Simulation summary

- Sc4Pt2Ag [R-3m]: SevenNet-0 (machine-learned potential) B$_{0}$ 92 GPa
- Ti3NbAl6Pt6 [Pmm2]: PBEsol B$_{0}$ 172 GPa
- LuSi$_{4}$Y$_{3}$ [Cm, #8]: r2SCAN B$_{0}$ 91 GPa
- AsHf$_{6}$Sb$_{2}$ [P$\bar{6}$2m, #189]: PET-OMat-S (machine-learned potential) B$_{0}$ 123 GPa
- Ca$_{2}$PoTe [P4/mmm, #123]: PET-MAD-S 1.6 (machine-learned potential) B$_{0}$ 39 GPa
- Br$_{6}$Cu$_{2}$Mo [R$\bar{3}$, #148]: rVV10 B$_{0}$ 23 GPa
- AlHf$_{2}$ [P6$_{3}$/mmc, #194]: HSE06 B$_{0}$ 118 GPa
- AlInLa$_{2}$Zn$_{2}$ [Cm, #8]: HSE06 B$_{0}$ 56 GPa
- Al$_{4}$CrFe$_{5}$ [P4/mmm, #123]: PET-OMat-S (machine-learned potential) B$_{0}$ 179 GPa
- AgCaSe$_{4}$SrY [P2/m, #10]: PET-OMAD-S (machine-learned potential) B$_{0}$ 54 GPa
- Ag$_{2}$Cu$_{3}$IrNi$_{6}$ [Immm, #71]: PET-OMat-S (machine-learned potential) B$_{0}$ 166 GPa
- CdHg$_{2}$S$_{4}$Zn [I$\bar{4}$2m, #121]: Stillinger-Weber (force field) B$_{0}$ 67 GPa
- Ni$_{4}$P$_{2}$Sr [Cmmm, #65]: PBEsol B$_{0}$ 89 GPa
- Al$_{3}$Sc$_{2}$Zn [Pmm2, #25]: PBEsol B$_{0}$ 89 GPa
- BeCd$_{4}$S$_{4}$Se [P1, #1]: PET-OMAD-S+D3(BJ) (machine-learned potential) B$_{0}$ 68 GPa
- Ag$_{5}$Sn [R32, #155]: PBEsol B$_{0}$ 108 GPa
- CHf$_{6}$N [P312, #149]: PBEsol B$_{0}$ 157 GPa
- InGaCrAlO6 [R3]: r2SCAN B$_{0}$ 219 GPa
- Bi$_{3}$Sb$_{5}$Sc$_{10}$Te$_{2}$ [Amm2, #38]: PET-OMat-S (machine-learned potential) B$_{0}$ 61 GPa
- GeLaZn [I$\bar{4}$m2, #119]: r2SCAN B$_{0}$ 75 GPa
- YMn3Al3GaO12 [R-3]: SevenNet-0 (machine-learned potential) (remark: not the ground state) B$_{0}$ 182 GPa
- InLuSeTe [Cm, #8]: PET-OMAD-S (machine-learned potential) B$_{0}$ 26 GPa
- AlCo$_{6}$Mg$_{3}$Si$_{2}$ [Immm, #71]: SevenNet-l3i5 (machine-learned potential) B$_{0}$ 150 GPa
- AgCuGa$_{2}$Se$_{3}$Te [P1, #1]: HSE06 B$_{0}$ 56 GPa
- PtSe$_{4}$Te [P$\bar{1}$, #2]: rVV10 B$_{0}$ 38 GPa
- FeGaV [I4mm, #107]: PBEsol B$_{0}$ 202 GPa
- CaCu$_{2}$Mg$_{2}$ [I4/mmm, #139]: PBEsol B$_{0}$ 52 GPa
- PbSe$_{2}$Sn$_{3}$Te$_{2}$ [Cmmm, #65]: r2SCAN B$_{0}$ 47 GPa
- BiSbSc$_{2}$ [P6$_{3}$/mmc, #194]: HSE03 B$_{0}$ 67 GPa
- Fe3Pt6Mn2Ni [C2/m]: MACE-MPA-0 (machine-learned potential) (remark: not the ground state) B$_{0}$ 190 GPa
- HfMoZr4N6 [Pm]: HSE06 B$_{0}$ 279 GPa
- C$_{4}$Hf$_{3}$W [C2/m, #12]: PBEsol B$_{0}$ 285 GPa